Computed values

r2SCAN meta-GGA run on TiTaNbN3 (space group P3m1, trigonal) finished: electronic DOS in a window of about ±0.2 eV centered on the Fermi energy = 0.429 states/eV per atom